At the rev-vdW-DF2 level, Mo(CH3)Br3(ads) on Mo(110) (remark: some starts fell apart, so it may be short-lived) shows a longest C–H bond in the adsorbed species of 1.15 angstrom.